DFT results

CdSiSeTe2, ultrathin sheet, uniaxially strained in-plane by +1%, normal to a shortest lattice vector; MACE-MPA-0 (machine-learned potential); E_strained − E_unstrained: -4.677 meV per atom; σ2D (uniaxial, tensile positive): -1.854 N/m
Pt2Pb7Sn in No. 8, under biaxial strain of -1% in the (001) plane; PBEsol; E_strained − E_unstrained: 1.791 meV per atom; average in-plane stress (σxx + σyy)/2 (tensile > 0): -1.070 GPa
InGaPAs in Pm, -1.2% biaxial strain in the (100) plane; PET-MAD-S 1.6+D3(BJ) (machine-learned potential); E_strained − E_unstrained: 2.104 meV per atom; average in-plane stress (σxx + σyy)/2 (tensile > 0): -1.197 GPa
SiC in P63mc, +0.8% biaxial strain in the (0001) plane; GFN1-xTB (tight binding); E_strained − E_unstrained: 2.197 meV per atom; average in-plane stress (σxx + σyy)/2 (tensile > 0): 3.841 GPa
Ag (silver) in No. 225, under uniaxial strain of -1.5% in the [110] direction; EAM (force field); E_strained − E_unstrained: 1.341 meV per atom; uniaxial stress σ (positive in tension): -1.736 GPa
Si5C3Ge2 in I-4m2, -1.6% biaxial strain in the (001) plane; SevenNet-l3i5 (machine-learned potential) (remark: doubtful: it relaxed to a cell whose proportions differ from the given one's by over 8%); E_strained − E_unstrained: 2.478 meV per atom; average in-plane stress (σxx + σyy)/2 (tensile > 0): -1.730 GPa
CrCTe in No. 31, under biaxial strain of +2% in the (010) plane; MACE-MPA-0 (machine-learned potential); E_strained − E_unstrained: 4.180 meV per atom; average in-plane stress (σxx + σyy)/2 (tensile > 0): 2.181 GPa
ZrNbW2N4 in Pmm2, -1.5% biaxial strain in the (001) plane, other dimensions held; r2SCAN (remark: doubtful); E_strained − E_unstrained: 13.00 meV per atom
WTi3Si2Ge2 in No. 6, under biaxial strain of -3.6% in the (001) plane; PBEsol; E_strained − E_unstrained: 34.17 meV per atom; average in-plane stress (σxx + σyy)/2 (tensile > 0): -10.48 GPa
Si4C3Ge in No. 8, sheared by +2.4% between the [100] and [010] axes; PET-OMat-S (machine-learned potential); E_strained − E_unstrained: 2.369 meV per atom; shear stress τ: 2.425 GPa
HfSnSe4 in C2/m, +1.2% biaxial strain in the (100) plane; PBE+D3(BJ); E_strained − E_unstrained: 2.619 meV per atom; average in-plane stress (σxx + σyy)/2 (tensile > 0): 1.425 GPa
SrCaCd4Sb4 in No. 164, under biaxial strain of -0.5% in the (0001) plane; PBEsol; E_strained − E_unstrained: 0.514 meV per atom; average in-plane stress (σxx + σyy)/2 (tensile > 0): -0.474 GPa
BiFeO3 (bismuth ferrite) in No. 161, under biaxial strain of -1% in the (0001) plane; PBE (remark: not the ground state; doubtful); E_strained − E_unstrained: 2.033 meV per atom; average in-plane stress (σxx + σyy)/2 (tensile > 0): -2.656 GPa
Pb2ZrTiO6 (PZT 50/50) in No. 99, under uniaxial strain of -2% in the [110] direction; PET-MAD-S 1.6 (machine-learned potential); E_strained − E_unstrained: 2.829 meV per atom; uniaxial stress σ (positive in tension): -3.254 GPa
ordered W0.5Mo0.5O3 in No. 225, under biaxial strain of -1.2% in the (001) plane; PBEsol; E_strained − E_unstrained: 6.473 meV per atom; average in-plane stress (σxx + σyy)/2 (tensile > 0): -8.023 GPa
yavapaiite-type BaSnP2O8, under uniaxial strain of +0.8% in the [001] direction; r²SCAN+D3(BJ)-ATM; E_strained − E_unstrained: 0.313 meV per atom; uniaxial stress σ (positive in tension): 0.898 GPa